DFT results

At the HSE06 level, Ga substituting for Zn (site 2 of 4) in BeZn4Se3Te2 in Imm2 (1 in 12) shows a calculated widest gap near the Fermi level of 1.529 eV and a calculated gap between filled and empty levels of 0.000 eV.
According to rev-vdW-DF2, a neutral Rh antisite on the Zn site in tetragonal ordered Mg0.5Zn0.5Rh2Ga in #123 (32-atom cell, μi = μi(pure element)) (remark: doubtful: it includes the strain energy of another functional's geometry) has a formation energy of 1.77 eV.
At the r2SCAN level, a (11-20) film of LaScP2 (about 12 Å thick (on the ordered crystal's own axes), with Y for the outermost La) shows a density of states within about 0.2 eV of the Fermi level of 0.225 states/eV per atom.
At the MS-B86bl level, a Hf dopant on a Nb site in C15 NbCo2 (1 of 8 replaced) (remark: doubtful: the cells may be in different spin or electronic states, so their differences needn't come from the stated change) shows a density of states within about 0.4 eV of the Fermi level of 1.056 states/eV per atom and a net spin moment of the cell of 22.58 μB.